Calculated properties

When the reaction Ge-H* + BCl3 → Ge-BCl2* + HCl (ligand exchange on a hydrogen-ended surface) on Ge(100)-2×1 with both atoms of every dimer capped by a single H (slab model with a 1.28 nm² lateral cell) is calculated with ωB97M-V//r²SCAN+rVV10 with a CCSD(T) cluster correction (remark: not checked against measurements), the adsorption energy before reaction (negative if bound) is -0.23 eV, the reaction energy (from the separated reactants to the separated products) is 0.40 eV, the reaction energy (from the separated reactants to the adsorbed products, before desorption) is 0.21 eV and the desorption energy of the gaseous product is 0.19 eV.
We ran r²SCAN ΔSCF on an O atom (neighbours Ga at 1.80 Å (which has 4 O), Ga at 1.85 Å (4 O), In at 2.16 Å (6 O); 3.65 Å from the defect) at an O vacancy holding one H (charge +1; as H on metal; the missing O was bonded to 1 In, 1 Ga and 2 Zn; nearest metals Zn at 1.8 Å, In at 2.2 Å, Zn at 2.3 Å, Zn at 3.0 Å and Ga at 3.1 Å) in amorphous phase of InGaZnO$_{4}$ (3 K/ps quench) (remark: not checked against measurements; a learned potential made the glass; without the cell's charged background, about 0.2 eV higher per unit of positive charge) and found that its core-level O 1s binding-energy shift (relative to its element's mean in the defect-free film) is 0.00 eV.
When the Ga–Nb pair (neutral atoms, isolated) (most stable electronic state found within the spin-unrestricted approach) is calculated with scalar-relativistic r²SCAN, the net number of unpaired spins (1.3 Å apart) is 2, the net number of unpaired spins (1.4 Å apart) is 2, the net number of unpaired spins (1.5 Å apart) is 2, the net number of unpaired spins (1.6 Å apart) is 2, the net number of unpaired spins (1.8 Å apart) is 2 and the net number of unpaired spins (2 Å apart) is 6.
When Mn solute atom in the Σ9 (221)/[1$\bar{1}$0] symmetric tilt GB of face-centred cubic Rh (one solute per 0.87 nm² of boundary area) is calculated with r²SCAN (remark: this method missed its lab check), the segregation energy from a substitutional site in bulk Rh (negative if bound) (most stable site) is -0.12 eV.
We ran transition-state theory on r²SCAN+rVV10 on the reaction Mo(NMe2)4 → C8H23MoN4* + H* (by C-H scission, on the surface's metal atoms; Mo(NMe2)4 = tetrakis(dimethylamido)molybdenum) at a full inhibitor layer of aniline (bound by aniline → C6H6N* + ½ H2; 4.5 per nm²), less one molecule per cell, on bare TiN(100) surface (1.78 nm² surface unit cell, gas-phase pressure of 10 Pa) (remark: not checked against measurements; assumes that the H is carried off; from a constrained structure, not a true saddle; other bonds change too; with estimated vibrations) and found that its log10 of the net rate per site in s⁻¹, ignoring competing reactions (150 °C) is -17.9, its log10 of the net rate per site in s⁻¹, ignoring competing reactions (250 °C) is -15.8 and its log10 of the net rate per site in s⁻¹, ignoring competing reactions (350 °C) is -14.3.
When the reaction Si-O + H2O → Si-OH + H-O of one molecule with one Si-O bond in organosilicate glass (SiCOH) with one methyl group to each Si (modelled as Si22C22O33H66) (mean over 3 typical bonds) is calculated with PBE0-D3(BJ) on r²SCAN+rVV10 geometries (remark: the same calculation in r2SCAN+rVV10 missed its lab check on reaction energies; the glass is a bond-switching model), the reaction energy (from the free gas and the empty glass, negative if favourable) is 0.04 eV.
We ran rev-vdW-DF2 on substitutional N at the Ni site 0.5 Å below the Ni/Si-terminated NiSi(111) surface (lattice parameters b < a < c, N moves off the lattice site on relaxation) and found that its height of N above the clean surface's top atoms is 0.19 Å, its displacement of N from the lattice site is 1.41 Å, its distance from N to the nearest Si is 1.76 Å, its Bader charge of N is -2.17 e and its largest displacement of a host atom is 0.84 Å.
When a surface O atom (bonded to 3 Mo, and to Zr of the adsorbate; 0.1 Å above the adsorbate-free surface's top heavy atom; one of 2 alike) beside intact adsorbed Zr(NMe2)4 on Mo(110), with half a layer of O in threefold hollows (2×1) (coverage 0.89 per nm²) is calculated with r²SCAN+rVV10 (remark: partly dissociated, with a bond stretched by over 18%), the shortest bond length O-Mo is 2.05 Å, the longest bond length O-Mo is 2.21 Å and the bond length O-Zr (to the adsorbate) is 2.21 Å.